DFT results

Ga(NH3)F3 (space group Aem2) by at 532 nm, r2SCAN carried to HSE06's gap by Miller's rule → d for like polarisations at 532 nm in the best direction 0.47 pm/V, powder's d at 532 nm 0.39 pm/V, phase-matched d²/n³ at 532 nm 0.00 pm²/V², largest phase-matched effective d at 532 nm 0.00 pm/V